Ag4Sn (R-3m)
functional: PBEsol
DOS near E_F (about ±0.2 eV): 0.302 states/eV per atom

LaIrAg (Imma, orthorhombic)
functional: LDA
DOS near E_F (about ±0.2 eV): 0.486 states/eV per atom

In3AlN2P2 (Cm, monoclinic)
functional: r2SCAN
DOS near E_F (about ±0.2 eV): 0.062 states/eV per atom

Ag2InSbSe4 (I-4m2, tetragonal), under biaxial strain of +0.5% in the (001) plane
functional: HSE06
DOS near E_F (about ±0.2 eV): 0.162 states/eV per atom